DFT results

SiC [P63mc], Mg on Si's site at the C core of the Frank partial of vacancy type, 4H polytype, Burgers vector 1/4[0001], line along ⟨11-20⟩, fault plane (0001), lowest core structure found, one defect per 12.3 Å of line by HSE06 on r²SCAN geometries (remark: the same calculation in r2SCAN missed its lab check in Si; the clean core has a lower form, which was corrected for; the core shifts or is rebuilt, so it depends on the defects' spacing) => dislocation binding energy for a Fermi level 0.74 eV above the valence band maximum, positive if attractive 4.25 eV, dislocation binding energy for a Fermi level 2.27 eV above the valence band maximum, positive if attractive 1.90 eV